Calculated properties

* (110)-oriented orthorhombic CoCrO4 surface [Cmcm], 8.9 Å thin film: HSE06 surface energy 1.54 J/m²
* tetragonal Hf6InAl [P4/mmm], Al_Hf[0] center (next to 4 Al and 8 Hf), supercell size: 32 atoms, reference: pure elements: GGA-PBEsol formation energy -0.14 eV